Calculated properties

Bi5Nb3O15 (space group No. 30) by HSE06 hybrid DFT → complexity factor of the electrons in HSE06 1.7, electron mass in HSE06, in the lightest direction 0.53 mₑ, least vertical distance from the electrons' band to the next, near its edge, in HSE06 0.04 eV, assured complexity factor of the electrons in HSE06 1.7, assured density-of-states mass of the electrons in HSE06 1.23 mₑ, least vertical distance from the electrons' band to the next, near its edge, in HSE06, up to 5 eV 0.04 eV